Compound & Space group & Case & Functional & Remark & Result \\
\hline
tetragonal Pt$_2$NiAg & P4/mmm, tetragonal & (110) slab, 7.7 Å thick film & r2SCAN meta-GGA & doubtful: it includes the strain energy of another functional's geometry & surface energy 1.84 J/m² \\
cubic Mg$_7$Au & Fm$\bar{3}$m, cubic & - & r2SCAN meta-GGA & - & cell length a 8.716 Å \\
hexagonal Hf$_5$NiSb$_3$ & P6$_3$/mcm, hexagonal & - & MS1 & - & near-Fermi-level density of states (DOS, window half-width ≈ 0.4 eV) 0.614 states/eV per atom \\
cubic TaRu$_2$Fe & Fm$\bar{3}$m, cubic & (110) slab, 6.5 Å thick film & DFT-LDA & - & near-Fermi-level density of states (DOS, window half-width ≈ 0.2 eV) 1.010 states/eV per atom; DOS spin polarization near E$_F$ -11.46 %; maximum atom-resolved spin moment 2.903 μ_B \\
tetragonal La$_2$Ir$_3$PdAl$_4$ & P$\bar{4}$m2, tetragonal & Au$_{Pd}$ center, 1-in-4 replacement & DFT (PBEsol) & - & near-Fermi-level density of states (DOS, window half-width ≈ 0.4 eV) 0.654 states/eV per atom \\
ScHf2Rh4Zn & R-3m & (10-10) surface, 5.2 Å film & r2SCAN meta-GGA & doubtful & near-Fermi-level density of states (DOS, window half-width ≈ 0.2 eV) 0.553 states/eV per atom \\
tetragonal NbPd$_{12}$Sn$_3$ & P4/mmm, tetragonal & neutral Sn$_{Pd}$ center (site 2 of 5), simulation box of 32 atoms & optB86b-vdW & - & near-Fermi-level density of states (DOS, window half-width ≈ 0.4 eV) 0.496 states/eV per atom \\
tetragonal BaMg$_4$Ge$_3$ & P4/mmm, tetragonal & neutral Ge$_{i}$ center, simulation box of 32 atoms & BEEF-vdW & - & near-Fermi-level density of states (DOS, window half-width ≈ 0.4 eV) 0.225 states/eV per atom \\
monoclinic In$_5$P$_4$As & C2/m, monoclinic & neutral O$_{i}$ center, 30-atom supercell, referenced to the pure elements & mBEEF & doubtful: it includes the strain energy of another functional's geometry & formation enthalpy -2.59 eV \\
HfIr2Zn & Fm-3m & neutral Ir vacancy, 32-atom cell & HSE06 hybrid DFT & - & near-Fermi-level density of states (DOS, window half-width ≈ 0.4 eV) 0.190 states/eV per atom \\
monoclinic GeBi$_4$S$_7$ & Cm, monoclinic & neutral V$_{Bi}$ center (site 4 of 4), simulation box of 36 atoms & r2SCAN+rVV10 & - & calculated widest DOS gap near the Fermi level E$_F$ 0.428 eV; calculated energy gap between occupied and unoccupied states 0.353 eV \\
monoclinic CoAgCu & C2/m, monoclinic & (110) slab, 10.1 Å thick film & DFT (PBEsol) & - & near-Fermi-level density of states (DOS, window half-width ≈ 0.2 eV) 0.811 states/eV per atom; DOS spin polarization near E$_F$ -60.42 %; maximum atom-resolved spin moment 1.828 μ_B \\